{"formula": "cubic BaZrO3", "sg": "#221", "case": "Cr atom occupying a Zr lattice site (CrZr), 25% Cr", "xc": "PBEsol+U", "remark": "doubtful: the run may have ended in a false, metastable or unconverged electronic or spin state", "calculated gap between filled and empty levels [eV]": 0.000}